Simulation summary

(001) GaLiO6Si2 clinopyroxene surface in #15, 5.0 Å thin film | HSE | valence band maximum below the vacuum level 7.35 eV
Pt2Sc3, (10-10) surface slab, thickness ≈ 12 Å, Ag substituted for the outermost Pt | HSE | calculated band gap E_g 0.00 eV
AgCl6Rb2Rh, (10-10) surface slab, around 12 Å in thickness, indices relative to the ordered structure's axes, outermost Rb exchanged for Na | HISS | conduction band minimum below the vacuum level 3.64 eV
yuanjiangite (AuSn), ruthenium incorporated on the gold sublattice, site fraction 1/16 | r²SCAN | N(E) within ~0.4 eV of E_F 0.348 states/eV per atom
Zr3N2 in Immm, (010) surface, 9.0 Å film | r²SCAN | N(E) within ~0.2 eV of E_F 0.361 states/eV per atom
Y5PtSe4 in I4/mmm | GGA-PBEsol | ΔE_f -1.71 eV per atom
CaThBr6 in Pmma, sheet, 1 layer | r²SCAN+D3(BJ) | lattice parameter a 4.201 Å | cell length b 9.103 Å
C3HfZr2 in #139 | r²SCAN | N(E) within ~0.4 eV of E_F 0.131 states/eV per atom